First-principles data

At the transition-state theory on PBE0-D3(BJ) level, the gas-phase reaction Ru(Me-amd)2(CO)2 + NH3 → Ru(NH2)(Me-amd)(CO)2 + HMe-amd (Me-amd: N,N'-dimethylacetamidinato) (remark: not checked against measurements; the saddle lies below the separated products; the reactants first form a complex; the barrier from the reactants' complex may be much higher) shows a log10 k_eff (s⁻¹) per molecule at 100 Pa co-reactant pressure and 200 °C of -3.3, a log10 k_eff (s⁻¹) per molecule at 100 Pa co-reactant pressure and 300 °C of -1.1 and a log10 k_eff (s⁻¹) per molecule at 100 Pa co-reactant pressure and 400 °C of 0.5.
According to DFT-HSE06, a Cr_W center in 2H-WSe2 (remark: less sure for a partly filled d or f shell; this method missed its lab check) has a (-1/0) CTL above the VBM of 0.96 eV and a (-1/0) CTL below the CBM of 0.55 eV.
According to B2GP-PLYP-D3(BJ)//ωB97X-D3(BJ), the gas-phase dissociative electron attachment e⁻ + HfF(NH2) → HfF⁻ + NH2 (remark: not checked against measurements; the spin-orbit correction may lower a closed shell slightly too much) has a thermochemical onset at 0 K of 4.39 eV.
According to PBEsol on HSE06 geometries, the V_O-V_Zr associate in baddeleyite (ZrO2) (charge -3, spin 1/2, on the O site with 3 Zr at a mean 2.09 Å, about C1 symmetry, nucleus: Zr with 6 O at 2.04 to 2.26 Å, with the most spin) (remark: hardly checked against measurements for such a metal; much of the isotropic part may be the PAW potential's error; the isotropic part is numerically unsure by about 3 MHz; the orbital term is left out, and may be large; the isotropic part lacks core polarization) has a ⁹¹Zr isotropic hyperfine coupling constant of -99.0 MHz.
According to rev-vdW-DF2, MoOBr3 adsorbed on Mo(110) with an C precoverage of 8.9 nm⁻² (1.12 nm² surface supercell) (remark: the surface itself rearranges; an adsorbed state may be short-lived; the layer has a lower arrangement that the search missed; may include a further rebuilding of the surface) has a nearest-neighbor distance from adsorbate Mo to surface Mo of 2.41 Å, a shortest Br–Mo bond length between adsorbate and surface of 2.68 Å, a shortest O–Mo bond length between adsorbate and surface of 2.07 Å, a d_max(Mo-Br) within the adsorbate of 2.79 Å and an intramolecular Mo–O bond length of the adsorbed species of 2.09 Å.
At the DFT-r2SCAN level, O-deficient site (V_O) with 2 H added, close to the a-Al2O3/a-In3GaZn2O8 interface (6.7 Å into the a-In3GaZn2O8 from interface 2) (remark: one site in one model; one charge is only metastable; the glass itself may hold the carrier; the passivant doesn't stay bonded at the defect; the defect moves or rebonds away from this site; an unsure charge correction; the same calculation in HSE06 missed its lab check) shows a (+4/+2) charge transition level above the a-In3GaZn2O8 VBM of 1.58 eV.
At the DFT (LDA) level, orthorhombic antipolar ZrO2 (space group No. 61, Pbca) containing barium on 9.38% of its cation sites and charge-balancing oxygen vacancies on 4.69% of its O sites (σ = 0, single SQS configuration, Zr29Ba3O61) (remark: not checked against measurements) shows a smallest pseudocubic lattice constant of 5.019 Å, an intermediate pseudocubic lattice parameter of 5.142 Å and a longest cell edge in the pseudocubic setting of 5.239 Å.
At the transition-state theory on ωB97M-V//r²SCAN+rVV10 level, (benzene)(1,3-cyclohexadiene)ruthenium adsorbed on amorphous SiO2 with 4.1 OH per 100 Å² of surface (1.45 nm² surface unit cell) (remark: not checked against measurements; one patch of a glass that a learned potential made; the slab has a lower form) shows an Arrhenius activation energy for molecular desorption (250 °C) of 1.03 eV, a lg(k_des/s⁻¹), molecular desorption, T = 150 °C of 5.6, a lg(k_des/s⁻¹), molecular desorption, T = 250 °C of 8.0, a lg(k_des/s⁻¹), molecular desorption, T = 350 °C of 9.6 and a lg(k_des/s⁻¹), molecular desorption, T = 450 °C of 10.7.
At the CCSD(T)//PBE0-D3(BJ) level, the gas-phase reaction Ru(EtCp)2 → Ru(EtCp) + EtCp (remark: not checked against measurements) shows a bond dissociation enthalpy, ΔH_298 of 611.0 kJ/mol.
At the r²SCAN-D4//ωB97X-D3(BJ) level, the gas-phase reaction Al(CH3CH(CH3)O)(CH3)2 + SiH3OH → Al(CH3CH(CH3)O)(OSiH3)(CH3) + CH4 (second reactant: a molecular model of a lone silanol, in its smallest model; surface modeled: silica) (remark: not checked against measurements) shows a ΔH‡ (298 K, singlet path, vs. separated reactants) of -35.3 kJ/mol.
At the DFT-r2SCAN level, diffusion of the Cl_F-V_F complex in cubic CaF2 (Fm-3m, #225) (path: the lowest for long-range travel, charge +1) (remark: not checked against measurements) shows a minimum eigenvalue of ΔPij = Pij(saddle) − ⟨Pij(ground state)⟩, averaged over orientations, P being the elastic dipole tensor (positive for expansion) of -1.0 eV, a second-largest eigenvalue of the migration dipole tensor P_sad − ⟨Pgs⟩, ground state averaged over its orientations, positive sign for dilation of 1.0 eV and a ΔP_max, largest principal elastic dipole of the transition state after subtracting the orientation-averaged ground-state dipole (positive for dilatation of the crystal) of 6.7 eV.
According to PBEsol at r²SCAN's lattice, the C_Si-H_i associate in diamond cubic Si (charge +1, C3v symmetry, local vibrational mode: the 2nd highest of 4, a bend or wag of H across its bond to C, 2-fold degenerate) has a harmonic mode frequency ω at a supercell size of 64 sites of 846 cm^-1.
At the B2GP-PLYP-D3(BJ)//ωB97X-D3(BJ) level, the gas-phase dissociative ionization e⁻ + ReMe3 → ReMe2 + CH3⁺ + 2 e⁻ (remark: not checked against measurements) shows a thermochemical onset at 0 K of 12.40 eV.
At the r²SCAN+rVV10 level, non-polar orthorhombic (Pbcn) HfO2 with Al on 6.25% of the cation sites, Si on 3.12% of the cation sites and compensating vacancies on 1.56% of the O sites (stress-free, one quasi-random Hf29Al2SiO63 cell) (remark: not checked against measurements) shows an energy relative to the polar orthorhombic Pca2_1 phase of 49.7 meV per formula unit.
At the RPBE-D3(0) on r²SCAN+rVV10 geometries level, a lone N atom on a single substrate-free layer of pristine 2D h-BN (at the saddle point for passage through the sheet) (remark: bonds of the sheet break open; changing places with one of the sheet's atoms may be far easier; changing places with one of the sheet's atoms is probably far easier) shows a magnetic moment from the integrated net spin density of 1 μB.
According to PBE0-D3(BJ)//ωB97X-D3(BJ), the gas-phase dissociative ionization e⁻ + c-C4F8 → c-C4F7⁺ + F + 2 e⁻ (parent molecule: octafluorocyclobutane) has a thermochemical onset at 0 K of 14.86 eV.
According to DFT-r2SCAN, La2Ni2I (P-6m2) (r2SCAN structure) (remark: without dispersion, so weakly bound layers or chains may lie too far apart) has a G/A (ballistic) across (0001) of 0.159 ×10¹⁵ S/m², a G/A (ballistic) across (10-10) of 0.392 ×10¹⁵ S/m², a G/A (ballistic) across (11-20) of 0.384 ×10¹⁵ S/m² and a G/A (ballistic) across (10-11) of 0.376 ×10¹⁵ S/m².
At the PBEsol + Boltzmann transport with a constant mean free path level, D022 Al3Ti (at the r2SCAN equilibrium geometry) (remark: the same calculation in r2SCAN missed its lab check; a component's sign depends on the scattering that is assumed) shows a low-field Hall coefficient R0 for H ∥ a at T = 295 K of 2.08 ×10⁻¹⁰ m³/C, a RH (ordinary, B → 0, B ∥ c, T = 295 K, negative if electron-like) of 2.49 ×10⁻¹⁰ m³/C and an orientationally averaged weak-field ordinary Hall coefficient at 295 K of 2.22 ×10⁻¹⁰ m³/C.
According to r²SCAN+rVV10, a freestanding (011)-oriented HfO2 thin film 8 cation layers thick, cut from the ferroelectric orthorhombic Pca2_1 phase (polar axis along c, clean surfaces, labeled by the as-cut polarization) (remark: not checked against measurements; the film left that phase as it relaxed, and what it became depends on the search) has a cation Bader charge averaged over cation layer 1 (layer 1 at the positive polar face) of 2.61 e, a cation Bader charge averaged over cation layer 2 (layer 1 at the positive polar face) of 2.63 e, a cation Bader charge averaged over cation layer 3 (layer 1 at the positive polar face) of 2.64 e, a cation Bader charge averaged over cation layer 4 (layer 1 at the positive polar face) of 2.65 e, a cation Bader charge averaged over cation layer 5 (layer 1 at the positive polar face) of 2.65 e and a cation Bader charge averaged over cation layer 6 (layer 1 at the positive polar face) of 2.64 e.
According to r²SCAN+rVV10, one Mo atom on free-standing graphene with a divacancy whose 4 rim atoms are replaced by N and O in turn (where it lands) has a net atomic charge of Mo from Bader analysis of 1.40 e, a minimum Mo–N separation of 2.03 Å and a minimum Mo–O separation of 2.06 Å.
At the RPBE//rev-vdW-DF2 level, TiNF2* dissociation to TiNF* + F* on the TiN(100) surface exposing both N and Ti (remark: this method puts whole depositions too far uphill) shows an energy of reaction with all species adsorbed separately of 1.08 eV.
According to DFT (LDA), wurtzite MgO with 2 Be for Mg in 16 formula units (most stable configuration found, fully relaxed cell) (remark: not checked against measurements; the wurtzite cell's phonons weren't tested) has an energy relative to the rock-salt phase of 84.7 meV per formula unit.
At the DD-PBE0 on r²SCAN geometries level, an additional cobalt atom in the amorphous SiO2 matrix (midgap Fermi level) (remark: not checked against measurements; a learned potential made the glass) shows a most stable charge state of 1 e.
At the rev-vdW-DF2 on r²SCAN+rVV10 geometries level, the reaction Al-O + NH3 → Al-NH2 + H-O of one molecule with one Al-O bond in HfAl2O5 in the amorphous state (attack on the Al of an AlO4 unit at one 1.8 Å bond chosen for a low saddle point, leaving O shared by 3 Al at 120° and 131° to that bond) (remark: barely checked against measurements; a learned potential made the glass; other bonds change too; probably about 0.2 eV too low, to judge by coupled cluster on molecules; the search is unsure in glasses with a metal; includes the molecule's move from another atom, where it may react more easily) shows a barrier to reaction from the molecule's energetically most favourable state beside the bond of 0.32 eV.